First-principles data

PBE predicts that the copper cobalt nickel phosphide Cu3CoNi2P3 in Amm2 has an a of 3.527 Å, a b lattice parameter of 10.25 Å, a c lattice constant of 5.912 Å, a mass per unit volume of 7.142 g/cm3, a mean nearest-neighbour (NN) spacing of 2.297 Å and a shortest bond length from P to its first coordination sphere of 2.206 Å.

PBEsol predicts that a 2D slab of PtTiSTe3 (remark: doubtful) has an E_vac − EF of 4.4 eV.